First-principles data

crystal, space group, system, functional, remark, result, experiment
C₃Hf₂Zr, No. 2, "point defect Sc(Zr), 1 out of 4", r2SCAN+SOC, -, electronic density of states near the Fermi level (within about 0.4 eV) 0.165 states/eV per atom, -
Ca₂O₈Ti₃, No. 12, "point defect Sc(Ca), 1 out of 8", HSE06, -, calculated largest Eg near the Fermi energy 4.219 eV; calculated E_gap (HOMO-LUMO) 0.000 eV, -
AsCoNb, No. 62, "(010) slab, 5.6 Å thin film", HSE06, -, work function 4.4 eV, -
manganese, No. 166, "(101̄1) slab, 10.6 Å thin film", optPBE-vdW, doubtful, work function 4.9 eV, Mn (I-43m): work function 4.14 eV (contact potential)
Au₃Cu₇, No. 2, "point defect v(Cu)⁰ (site 4 of 4), supercell size: 30 atoms", PBEsol, -, electronic density of states near the Fermi level (within about 0.4 eV) 0.288 states/eV per atom, -
edgarite (FeNb₃S₆), -, "point defect In(Fe), 1 out of 4", PET-OMat-S (machine-learned potential), -, substitutional energy -0.3 eV, -
Al₃Ni₂Ru, No. 164, "point defect v(Ni)⁰, 36-atom simulation cell, with respect to the elemental phases", MACE-MPA-0 (machine-learned potential), -, formation enthalpy 1.3 eV, -
Ca₃Sn, No. 194, "(0001) slab, 5.6 Å thin film", HSE06, -, electronic density of states near the Fermi level (within about 0.2 eV) 1.072 states/eV per atom, -
F₁₀NiPd, No. 2, -, rev-vdW-DF2, -, average volume per atom 12 Å3/atom, -
Hg2Zn3Te5, I-4m2, -, Stillinger-Weber (force field), -, C44 19.32 GPa; Poisson's ratio from the Hill-averaged bulk and shear moduli 0.338; longitudinal wave velocity of the polycrystalline aggregate 3.252 km s⁻¹; isotropic aggregate VS 1.610 km s⁻¹; Debye temperature from elastic wave velocities 172.4 K, -
cesium hexafluoroiodate(V), No. 148, -, HLE16, -, calculated Eg (direct) 4.481 eV, -
Pt₃Ru₅, No. 35, "point defect Pt(Ru)⁰ (next to 5 Pt and 7 Ru), supercell size: 32 atoms", r2SCAN+D3(BJ)-ATM, -, electronic density of states near the Fermi level (within about 0.4 eV) 1.164 states/eV per atom, -
MgNi2Si2, I4/mmm, "Ge substituting for Si, 1 in 10", PET-MAD-S 1.6 (machine-learned potential), -, substitutional energy 0.5 eV, -
ordered Mg₀.₄Zn₀.₆S₀.₂Se₀.₈, No. 44, "(010) slab, 8.1 Å thin film", r2SCAN+D3(BJ), -, ionization potential (IP) 6.2 eV, -
Ag₂Ta₃, No. 139, "(110) slab, 9.5 Å thin film", r²SCAN, -, average distance from each atom to its closest neighbor 2.746 Å; slab thickness d between the centres of the outermost atoms 7.267 Å; shortest interatomic contact 2.668 Å, -
MnPt₈, No. 139, "point defect v(Pt)⁰ (next to 1 Mn and 11 Pt), supercell size: 27 atoms", PBEsol+DMFT, -, largest local d moment surviving at long times in the paramagnet 4.023 μB; max. d-shell μ_inst 4.120 μB, -
AgSe2TaO7, Cmcm, -, MACE-MPA-0+D3(BJ) (machine-learned potential), -, E_f -1.5 eV per atom, -
Hf₅Ru₆Sn, No. 71, "point defect Bᵢ⁰, 24-atom simulation cell, with respect to the elemental phases", r2SCAN+rVV10, -, formation enthalpy 1.9 eV, -
MoS₂Se₂Ta, No. 26, "2D form, 4L", HSE06+D3(BJ), doubtful, work function 5.9 eV, -
ordered WSnS₃.₅Se₀.₅, No. 8, -, HSE06, -, electronic density of states near the Fermi level (within about 0.4 eV) 0.218 states/eV per atom, -
ytterbium(II) bromide, No. 58, "(010) slab, 6.8 Å thin film", HSE06, -, average distance from each atom to its closest neighbor 2.799 Å; slab thickness d between the centres of the outermost atoms 5.937 Å; shortest interatomic contact 2.791 Å, -
AlCo₆Ga₅, No. 65, "(010) slab, 18.1 Å thin film", N12, -, work function 4.5 eV, -
BiIn₁₀Sn₄, No. 87, "point defect v(In)⁰ (10-fold site), 30-atom simulation cell, with respect to the elemental phases", r²SCAN, doubtful, formation enthalpy -0.1 eV, -
CsTiSe2, C2/c, -, r2SCAN+rVV10, -, E_f -1.5 eV per atom, -